First-principles data

rev-vdW-DF2//r2SCAN+rVV10 predicts that the reaction SnH2* → SnH* + H* (decomposition of an adsorbed fragment; the group's H moves to a surface Ge atom that is two bonds from its site) bridging the two atoms of one dimer (Ge and Ge) on otherwise clean Si(001)-2×1, with its top layer of Ge (2.36 nm² cell) (remark: not checked against measurements) has a reaction energy of -0.57 eV. GGA-PBEsol gives the band of the symmetric C-H stretch of CH2 bonded to C and three Mo (one mode per cell) at the reacting site before the step Et* + H* → C2H6 (earlier: C2H6 dissociates at a bond to H) on pristine Mo(110) slab (1.1 nm² cell) (remark: not checked against measurements) an infrared intensity (per cell, field normal to the surface) of 0.2 km/mol. r2SCAN on r2SCAN+rVV10 geometries gives a C atom (in C4H10O2Sb; bonded to 3 H and C; one of 2 alike) of the adsorbed product of the step O-H* + Sb(OEt)3 → O-Sb(OEt)2* + EtOH on α-cristobalite SiO2(101) with 4.9 single silanols per nm² (coverage 0.61 per nm²) (remark: the product may have lower forms; less sure, as electrons probably drifted into a level that the hole pulls down) a Bader charge of C (with the core hole, counting its charge) of -1.09 e and an adsorbate's gain of Bader electrons with the core hole (which overstates the charge transfer) of 0.06. rev-vdW-DF2 with HSE06 band edges gives an O-on-Se substitution in ordered Mg₀.₂₅Zn₀.₇₅Se in P-43m (an ordered alloy, with the pure elements as reservoirs) (remark: not checked against measurements) a formation energy with Fermi level in mid gap of -1.28 eV and a most stable charge with Fermi level in mid gap of 0.00 e. rev-vdW-DF2 predicts that gaseous Os(tmeda)(acac)2 (from the crystal with space group P-1, 2 formula units per primitive cell, hypothetical packing copied from the Ru analogue) has a dipole moment of 4.63 D, a mean Os-O bond length of 2.036 Å and a mean Os-N bond length of 2.160 Å. r2SCAN+rVV10 gives a surface Pt atom (bonded to H and 9 Pt, and to Si of the adsorbate; 0.2 Å above the adsorbate-free surface's top heavy atom) beside reacted SiH(NMe2)3 (split into C6H18N3Si (on Pt) and H (on Pt)) on bare Pt(111) (coverage 0.94 per nm²) (remark: other products may be lower) a bond length Pt-H of 1.87 Å, a shortest bond length Pt-Pt of 2.78 Å, a longest bond length Pt-Pt of 2.93 Å and a bond length Pt-Si (to the adsorbate) of 2.28 Å. r2SCAN+rVV10 gives the etch step *Pd + *Cl → PdCl(g) (the Pd is an adatom, and takes Cl from the terrace) on (111) surface of palladium carrying 1.0 Cl per nm² on the terrace (1.05 nm² cell) (remark: not checked against measurements; r2SCAN+rVV10's magnetism here may be an artefact; the saddle may be that of another motion) an activation barrier of 0.12 eV and a reverse barrier (from the adsorbed products) of 0.08 eV. HSE06 on r2SCAN geometries gives an O atom (bonded to 1 In, 1 Ga and 1 Zn; 2.51 Å from the defect) at an O vacancy holding one H (charge +1; as H on metal; the missing O was bonded to 1 In and 2 Ga; nearest metals Ga at 1.7 Å, Ga at 2.2 Å, In at 2.3 Å, In at 3.0 Å and Zn at 3.4 Å) in amorphous In-Ga-Zn oxide (In:Ga:Zn = 2:1:1) (remark: such values missed their lab check; a learned potential made the glass) a quadrupole coupling C_Q of ¹⁷O of -3.16 MHz. r2SCAN+rVV10 gives a neutral N atom on Si's site in H-covered Si(001)-2×1, strained by −3.0% in its plane (2.22 nm² cell) (remark: includes a rearrangement of the surface; its k-points omit Γ, so the gap may be too wide; the dopant has lost some of that site's bonds) a highest occupied level of the slab (with N in the second atomic layer, relative to vacuum) of -4.48 eV and a lowest unoccupied level of the slab (with N in the second atomic layer, relative to vacuum) of -3.75 eV. r2SCAN on r2SCAN+rVV10 geometries predicts that an isolated slab with 8 metal-atom layers built from bulk ferroelectric Pca21 HfO₂ in the (011) orientation (polar axis c, with 1 H2O taken up on each face per 37 Å² cell) (remark: the same calculation in r2SCAN+rVV10 missed its lab check; includes the effect of the field from its faces' net charge; the bare film is only metastable; it may have no barrier to the lower form; only metastable) has an energy change from the bare film (per H2O taken up, negative if favorable) of -1.999 eV. r2SCAN+rVV10 predicts that the band of the antisymmetric Si-Cl stretch of Cl bonded to Si (2 modes per cell) at the reacting site after the step O-H* + O-Si(SiCl3)Cl2* → (O)2Si(SiCl3)Cl* + HCl (earlier: Si2Cl6 binds at O-H and loses Cl as HCl; SiCl3 = trichlorosilyl) on InGaZnO₄ (amorphous, surface OH: 6.9 nm⁻²) (1.2 nm² cell) (remark: not checked against measurements; one small patch, and a learned potential made the glass; the product may have lower forms) has an infrared intensity (per cell, field normal to the surface) of 69 km/mol. r²SCAN predicts that an O-on-C substitution next to a B-on-Si substitution in 4H-silicon carbide in P6₃mc (4H polytype, charge 0, Cs symmetry, local vibrational mode: the only one, mostly of atoms other than the defect's B and O, in a phonon gap) (remark: its lab check passed, but had no case like this) has a harmonic wavenumber of 711 cm-1 and a harmonic wavenumber (¹⁰B in place of ¹¹B at the defect's B) of 712 cm-1. r²SCAN gives an In atom (bonded to 6 O; to 5 O without the defect; 3.79 Å from the defect) at interstitial H (charge -1; as a hydroxyl; nearest metals Zn at 2.4 Å, Ga at 2.5 Å, Ga at 2.5 Å, Ga at 2.6 Å and Zn at 3.3 Å) in amorphous In-Ga-Zn oxide (In:Ga:Zn = 2:1:3) (remark: not checked against measurements; a learned potential made the glass; metals trap two of the electrons, and in HSE06 such forms are almost never as stable as charge +1; includes a lasting rearrangement of the glass; without the cell's charged background, about 0.2 eV higher per unit of positive charge; with the core hole its sign may differ) an initial-state In 1s binding-energy shift (relative to its element's mean in the defect-free film) of -0.14 eV and an initial-state In 1s binding-energy shift (relative to the same atom without the defect) of 0.10 eV. PBEsol + non-self-consistent spin-orbit coupling on rescaled r2SCAN geometries predicts that an unsupported (110) film with a thickness of 1.14 nm, made of tungsten disilicide in I4/mmm (5 atomic layers, with 5.6 Cl atoms/nm² adsorbed in an ordered layer on the top face, 300 K, current along [1-1-1]) (remark: not checked against measurements) has a ballistic conductance per width of 6.49 G₀/nm, a ballistic conductance per cross-sectional area of 0.443 ×10¹⁵ S/m², a ratio to the bulk's ballistic conductance per area of 2.71, a ratio to the bulk's conductivity (at the same constant relaxation time) of 1.23 and a ratio to the clean film's ballistic conductance (along the same crystal direction) of 1.10. r2SCAN+rVV10//rev-vdW-DF2 gives the reaction Co(tmeda)Cl2* → Co(CH3N(CH2)CH2CH2N(CH3)CH3)Cl2* + H* on Si-terminated CoSi2(111) precovered with 6.1 I per nm² (1.49 nm² cell, tmeda: tetramethylethylenediamine) (remark: the same calculation in rev-vdW-DF2 missed its lab check on clean surfaces' barriers; the layer rearranges into a higher form than its reference, and a lower one may exist; the search may have missed a lower arrangement of the layer; the barrier may be too low, as DFT didn't follow the whole path; the clean surface was searched harder than the layer; it binds differently on the clean surface) an energy of the transition state less that on the clean surface, both relative to the gas of 1.50 eV. PW6B95-D3(BJ)//ωB97X-D3(BJ) predicts that the oxo-transfer reaction Ru(CH₂CHCHCH₂)(CO)₂ + N₂O → RuO(CH₂CHCHCH₂)(CO)₂ + N₂ in the gas phase (remark: the same calculation in ωB97M-V missed its lab check on activation energies; a far lower saddle may exist) has an activation enthalpy at 298 K (from separated reactants, singlet path) of 124.5 kJ/mol. LC-ωPBE-D3(BJ)/SMD//B3LYP-D4 with no outer waters gives the aqueous conversion of [Cu(C6H5N3)2(H2O)4]²⁺ (octahedral, doublet, ligand bound by 2 ring N, protonated at ring N ×2) to [Cu(C6H5N3)2(H2O)3]²⁺ (square pyramidal, doublet, ligand bound by 2 ring N, protonated at ring N ×2) (balanced by liquid water; ligand, in any protonation state: benzotriazole) (remark: not checked against measurements) a standard Gibbs energy change at 25 °C of -3.3 kJ/mol. r2SCAN+rVV10 with HSE06 band edges gives Pb on As's site in monoclinic As2Se3 in P21/c (on the 4e site with 3 Se neighbours at a mean 2.43 Å, with the pure elements as reservoirs) (remark: not checked against measurements) a formation energy with Fermi level in mid gap of -0.44 eV and a most stable charge with Fermi level in mid gap of -1 e. r2SCAN ΔSCF predicts that an O atom (neighbours In at 2.05 Å (which has 5 O), In at 2.08 Å (5 O), In at 2.12 Å (6 O)) in a-In-Ga-O (cation ratio In:Ga = 3:1) (defect-free, quenched sample 5) (remark: not checked against measurements; a learned potential made the glass) has a core-level O 1s binding-energy shift (relative to its element's mean in the defect-free film) of -0.26 eV. HSE gives a Zr atom (bonded to 6 O at 2.12 to 2.27 Å; 2.1 Å from the defect's centre; 2.5 Å into the amorphous ZrO2 from the interface) at an O vacancy (charge -2; 1.9 Å into the amorphous ZrO2 from the interface) in a stack of a-ZrO₂/a-Al₂O₃ stack (remark: one small model of the interface; the atoms were relaxed in a higher electronic state) an intrinsic-atomic-orbital (IAO) charge of Zr (ground state) of 1.34 e. r2SCAN molecular dynamics gives the recoil ejection of Cl from the surface of MoS₂ monolayer after addition of Cl at an areal density of 2.9 per square nanometre (kick along the outward normal to the Cl atom, which has 2 Cl-Mo bonds to the surface and lies 4.29 Å below the highest atom, 1.40 nm² cell at 0 K, one trajectory after a recoil of 4.789 eV) a force pulling the Cl back (at 10.26 fs) of 2.12 eV/Å, a force pulling the Cl back (at 22.49 fs) of 2.36 eV/Å, a force pulling the Cl back (at 37.43 fs) of 1.69 eV/Å, a force pulling the Cl back (at 55.65 fs) of 0.72 eV/Å, a force pulling the Cl back (at 76.33 fs) of 0.46 eV/Å and a force pulling the Cl back (at 99.82 fs) of 0.42 eV/Å. r2SCAN ΔSCF predicts that Sc on Al's site next to a vacancy of N in wurtzite AlN in P63mc (charge +1, atom: Sc with 4 N at 2.02 to 2.88 Å, part of the defect) (remark: such values missed their lab check, which had only other elements) has a core-level Sc 2p binding-energy shift (relative to Sc on Al's site at charge 0) of 0.76 eV, an initial-state part of the Sc 2p shift (relative to Sc on Al's site at charge 0) of 1.18 eV and a final-state (screening) part of the Sc 2p shift (relative to Sc on Al's site at charge 0) of -0.42 eV. optB88-vdW on rev-vdW-DF2 geometries predicts that an ordered monolayer of the carboxylic acid C12H22O2 (R-COOH → RCOO* + ½ H2, R = undec-10-enyl) on unmodified NiAl (110) surface (4.33 molecules per nm², 1 per cell) (remark: not checked against measurements) has a reaction energy per molecule (from the uncoated surface and the gas, negative if favourable) of -2.87 eV. r2SCAN+rVV10 gives a loss peak (mostly the scissor of NH2 bonded to Hf and Si) in the infrared difference spectrum (after less before, reacting groups only, field normal to the surface, 20 cm-1 line width) of the step N-H* + N-HfCl3* → (N)2HfCl2* + HCl (earlier: HfCl4 binds at N-H and loses Cl as HCl) on (0001)-oriented β-Si₃N₄ with 6.0 NH₂ and 6.0 NH surface species per nm² (1.5 nm² cell) (remark: such values missed their lab check in r2SCAN+rVV10; the product may have lower forms) a harmonic wavenumber of 1566 cm-1. PBEsol on HSE06 geometries gives a missing O atom next to a W-on-Hf substitution in ordered Hf₀.₅Zr₀.₅O₂ in Pc (polar orthorhombic phase, Hf and Zr in alternate (001) planes, charge +3, spin 1/2, on the O site with 2 Hf and 2 Zr at a mean 2.19 Å, about C1 symmetry) a net spin on all the Hf atoms of 0.02 electrons, a net spin on all the O atoms of 0.27 electrons, a net spin on all the W atoms of 0.63 electrons and a net spin on all the Zr atoms of 0.08 electrons. r2SCAN+rVV10 predicts that the band of the Pt-C stretch of CH bonded to two C and Pt (mixed with the skeletal bend at CH bonded to two C and Pt; one mode per cell) at the reacting site after the step Pt(MeCp)Me3 → C9H15Pt* + H* (Pt(MeCp)Me3 dissociates at a C-H bond of the ring's methyl) on O/Ru(0001) at θ = 1/4 ML, hcp hollow sites, (2×2) (1.0 nm² cell) (remark: such values missed their lab check in r2SCAN+rVV10; the product may have lower forms) has a harmonic wavenumber of 315 cm-1 and a harmonic wavenumber with D in place of H of 289 cm-1. transition-state theory with Eckart tunneling on PBE0-D3(BJ)//ωB97X-D3(BJ) predicts that the gas-phase ligand-exchange reaction SiBr₄ + AlI₃ → SiBr₃I + AlBrI₂ (remark: not checked against measurements) has a log10 of the rate constant in cm³ molecule⁻¹ s⁻¹ (100 °C, high-pressure limit) of -23.4, a log10 of the rate constant in cm³ molecule⁻¹ s⁻¹ (200 °C, high-pressure limit) of -21.8, a log10 of the rate constant in cm³ molecule⁻¹ s⁻¹ (300 °C, high-pressure limit) of -20.7 and a log10 of the rate constant in cm³ molecule⁻¹ s⁻¹ (400 °C, high-pressure limit) of -19.9. GGA-PBEsol gives antipolar orthorhombic (Pbca) HfO2 with Ce on 6.25% of the cation sites (clamped to the polar phase's (001) plane at +1% biaxial strain, in its own lowest orientation, one quasi-random Hf30Ce2O64 cell) (remark: not checked against measurements) a calculated band gap (counting any defect levels) of 2.21 eV. r2SCAN+rVV10//rev-vdW-DF2 predicts that the reaction CH3CH2CH3* → CH3CHCH3* + H* on Al/Cu-terminated η2-CuAl(001) (axes b < c < a) (remark: not checked against measurements) has a reaction energy (each species adsorbed separately) of 0.06 eV. DD-r2SCAN predicts that an As-on-Ga antisite in CuAu-type In₀.₅Ga₀.₅As (net spin 0 μB at charge +2 and 1 μB at charge +1) (remark: such values missed their lab check) has an emission width at 0 K (electron capture at charge +2) of 0.13 eV. r2SCAN+rVV10 gives GaN (0001) slab carrying 0.75 F per top Ga plus 3.8 adsorbed HF per nm² (1.05 nm² cell) (remark: a rebuilt layer, which a real surface needn't reach; the polar slab has an unscreened field) a highest occupied level of the slab's upper half (relative to vacuum) of -7.63 eV and a lowest unoccupied level of the slab's upper half (relative to vacuum) of -5.04 eV. r2SCAN + T-matrix and Boltzmann transport gives Ce on Ga's site in β-Ga2O3 in C2/m (octahedral Ga site, charge +1, no free-carrier scattering, averaged over directions) (remark: this method missed its lab check on dopants that give free carriers; the defect's scattering is probably a little low) a threshold defect concentration (lowering the lattice thermal conductivity at 300 K by 10%) of 1.7e+19 cm⁻³ and a threshold defect concentration (lowering the lattice thermal conductivity at 300 K by 50%) of 3.4e+20 cm⁻³.